Computed values

## BaTaO3 [Pm-3m, cubic]
DFT-PBEsol results
theoretical bandgap: 0.00 eV

## Sr6GaGe [R-3]
DFT-r2SCAN results
theoretical bandgap: 0.00 eV